orthorhombic Sc<sub>2</sub>Si<sub>3</sub> [Fdd2, no. 43] by GGA-PBEsol → near-Fermi-level density of states (DOS, window half-width ≈ 0.4 eV) 0.384 states/eV per atom
A15 Cr<sub>3</sub>Si, Ge<sub>Cr</sub>, 1 in 24 by GGA-PBEsol → near-Fermi-level density of states (DOS, window half-width ≈ 0.4 eV) 0.720 states/eV per atom